Calculated properties

At the DFT (PBEsol) level, IrO3 in #167 shows a heat of formation of -0.64 eV per atom.

According to r2SCAN meta-GGA, SnMgCs2S4 in #121 has a heat of formation of -1.22 eV per atom.

At the r²SCAN+D3(BJ) level, an isolated sheet of SnHfS2Te2 in #10 (1 layer) shows a heat of formation of -0.72 eV per atom.

At the r2SCAN meta-GGA level, ZrSiSe4 in #88 shows a heat of formation of -0.81 eV per atom.

According to DFT (PBEsol), InAg2Au3 in #59 has a heat of formation of -0.10 eV per atom.

According to GAM, Pb6Se5Te in #12 (remark: doubtful: it includes the strain energy of another functional's geometry) has a heat of formation of -0.38 eV per atom.

According to HSE06 hybrid DFT, Ta2Ti3NbMo10 in Amm2 has a heat of formation of -0.09 eV per atom.

At the HSE06 hybrid DFT level, Ti3Se in #223 shows a heat of formation of -0.38 eV per atom.

At the r2SCAN meta-GGA level, FeNi in #141 shows a heat of formation of -0.06 eV per atom.

At the HSE06 hybrid DFT level, Zn3Hf5 in #123 (remark: doubtful: it includes the strain energy of another functional's geometry) shows a heat of formation of -0.19 eV per atom.

According to DFT-LDA, Zn4CdMgO6 in #65 has a heat of formation of -1.95 eV per atom.

At the r²SCAN+D3(BJ) level, CaSrGe in #189 shows a heat of formation of -0.72 eV per atom.